Simulation summary

[GGA-PBEsol] LaNi2Ga (space group P6_3/mmc, No. 194): min. optical phonon freq. at Γ (imag. as negative) = 49.10 cm^-1, basal-plane ρ_e-ph at 300 K = 23.37 micro-ohm cm, ρ_ph(300 K) along c = 51.72 micro-ohm cm, electron-phonon coupling constant λ = 0.519, electronic mean free path at T = 300 K = 4.223 nm
[r²SCAN] InGa2Te2 (space group R3m): compression modulus = 37 GPa
[r²SCAN] K2LuGaO4 (space group P2/m): average Ga-site bond length (6 nearest neighbors) = 2.098 Å
[HSE] Sc5AgSe8 (space group F-43m, No. 216): lattice constant a = 11.24 Å, crystallographic density D_x = 4.505 g cm⁻³, average nearest-neighbor distance = 2.615 Å, Sc–neighbour distance averaged over the 4 closest atoms = 2.665 Å